At the DFT (PBEsol) level, Ge5OSe4 (#139) shows a formation energy of -0.25 eV/atom.
According to PBE0@PBE, wurtzite beryllium sulphide has a computed band gap of 5.26 eV. In the lab, BeS (F-43m) shows a band gap of 5.5 eV.